DFT results

Crystal	Case	Theory	Remark	log₁₀ of the equilibrium fractional surface coverage of the undissociated molecule at 250 °C, reactions excluded
non-crystalline SiO2 with 4.1 surface OH groups per square nanometer	tricarbonyl(trimethylenemethane)ruthenium adsorbed on a full inhibitor layer of 2,2,6,6-tetramethyl-3,5-heptanedione (enol) (bound by Hthd + OH* → C11H19O2* + H2O; 1.4 per nm²), less one molecule per cell,, 1.45 nm² cell, gas at 10 Pa	transition-state theory on ωB97M-V//r2SCAN+rVV10	not checked against measurements; one patch of a glass that a learned potential made; the slab has a lower form; with estimated vibrations	-6.0
amorphous Si3N4 surface with 4.3 NH2 nm⁻² and 4.3 NH nm⁻²	Mo(CO)6 adsorbed on a full inhibitor layer of benzotriazole (bound by benzotriazole + NH2* → C6H4N3* + NH3; 3.4 per nm²), less one molecule per cell,, 1.16 nm² cell, gas at 10 Pa	transition-state theory on rev-vdW-DF2//r2SCAN+rVV10	not checked against measurements; one patch of a glass that a learned potential made; the slab has a lower form; with estimated vibrations	-8.2